First-principles data

* Hf5NiSn3 in P63/mcm, No. 193, (11-22)-oriented surface, NSP calculation: r2SCAN meta-GGA vacuum work function 3.95 eV
* Sr16Y7AlTa8O48 in I4/m, No. 87: r2SCAN meta-GGA enthalpy of formation -3.44 eV/atom